Computed values

Calculations on L10 FeNi (P4/mmm) (-2% uniaxial strain along [110]) with PBEsol (remark: without LO-TO splitting) yield a highest-frequency Γ mode without LO–TO splitting of 302 cm⁻¹.